Within DFT-PBE, triclinic CsTlAs2F12 (P-1) (biaxially strained by -3.6% in the (001) plane) (remark: doubtful) is found to have a mh* (harmonic average over directions) of 5.601 m_0.
As measured, TiO2 (anatase, I41/amd) has a hole mass of 0.8 m_e (298 K). trigonal TiO2 (P3121) was studied in DFT (r2SCAN) (remark: doubtful), where its mh* (harmonic average over directions) equals 1.709 m_0.
Within DFT-PBE, Tl3AsS3 (R3m) (at 1 GPa) is found to have a mh* (harmonic average over directions) of 0.446 m_0.
A sheet of ZrSn2S3Se3 was studied in DFT-PBE, where its mh* (harmonic average over directions) equals 0.222 m_0.